[DFT-PBEsol] monoclinic F7Na3Ru (space group #8): mean radius of the first coordination shell around the sodium site = 2.522 Å
[DFT-PBEsol] monoclinic CrH6Na3 (space group #12): mean radius of the first coordination shell around the sodium site = 2.326 Å
[DFT (r2SCAN)] monoclinic BiNa5O5 (space group #12): mean radius of the first coordination shell around the sodium site = 2.325 Å
[r2SCAN+rVV10] NaNCO (space group Cm): mean radius of the first coordination shell around the sodium site = 2.400 Å